α-cristobalite SiO2(101) with a single-silanol surface concentration of 4.9 × 10¹⁴ cm⁻², reaction La-O-H* + Ti(OMe)4 → La-O-Ti(OMe)3* + MeOH (next cycle's ligand exchange; following O-H* + LaCp3 → O-La(C5H5)2* + CpH and then O-La(C5H5)2* + H2O → O-La(C5H5)(OH)* + CpH and then O-La(C5H5)(OH)* + H2O → O-La(OH)2* + CpH; the grafted La is bonded to two O and two OH of the surface), simulation box cross-sectional area: 1.63 nm2 / rev-vdW-DF2//r2SCAN+rVV10 (remark: not checked against measurements; the starting surface has a lower form) / binding energy of the reactant to the surface (negative if bound) -2.12 eV / reaction energy from separated reactants to separated products -1.02 eV / energy of the separated products relative to the separated reactants for the best site identified -1.16 eV / E(adsorbed products before desorption) − E(separated reactants) -1.68 eV / gaseous product desorption energy 0.66 eV
dimerized Ge(100)-(2×1) with one terminal Ge-F bond per dimer atom, etch step (*Ge)GeF3 + HCl(g) → *GeH + GeClF3(g) (HCl breaking the last Ge-Ge back bond; once the site has reacted with 2 F2), simulation box with 1.28 nm² in-plane area / RPBE//r2SCAN+rVV10 (remark: not checked against measurements) / adsorption energy ΔE_ads of the unreacted species (more negative = more strongly bound) 0.23 eV / overall reaction energy at the best site identified (reactants and products both separated) -0.69 eV